Computed values

Within r2SCAN+rVV10, averaged at 300 K, ClCsI2Sn (Pnma) is found to have an average hole effective mass of 0.09 m0.
Within r2SCAN+rVV10, averaged at 300 K, InPS4 (I-4) is found to have an average hole effective mass of 0.978 m0.
BiLi5O5 (C2/m) was studied in r2SCAN, averaged at 300 K, where its average hole effective mass equals 1.34 m0.
CrCsSe4Sn (Pm) was studied in r2SCAN+rVV10, averaged at 300 K, where its average hole effective mass equals 1.04 m0.
indium monotelluride (InTe) (R-3m) was studied in a calculation of effective masses (r2SCAN on HSE06's structure, without spin-orbit coupling), where its average hole effective mass equals 0.41 m0, its electron DOS mass equals 0.139 m0, its electron effective mass in the lightest direction equals 0.136 m0, its heaviest principal electron mass equals 0.17 m0, its splitting between the lowest and next conduction bands at the conduction band minimum equals 1.20 eV and its DOS effective mass md* for holes equals 0.756 m0. Experimentally, InTe (tetragonal, I4/mcm) has a hole mass of 0.26 m_e and an electron mass of 0.09 m_e.
Within r2SCAN+D4, averaged at 300 K, arsenic(III) iodide (AsI3) (P63/mmc) is found to have an average hole effective mass of 1.07 m0.
Ga3P3S10Se2 (P1) was studied in r2SCAN+rVV10, averaged at 300 K, where its average hole effective mass equals 1.67 m0.
Within a calculation of effective masses (r2SCAN on HSE06's structure, without spin-orbit coupling), Al2K2O7Sb2 (P-3m1) is found to have an average hole effective mass of 3.39 m0, an electron DOS mass of 1.16 m0, an electron effective mass in the lightest direction of 0.61 m0, a heaviest principal electron mass of 1.18 m0, a splitting between the lowest and next conduction bands at the conduction band minimum of 1.62 eV and a DOS effective mass md* for holes of 8.04 m0.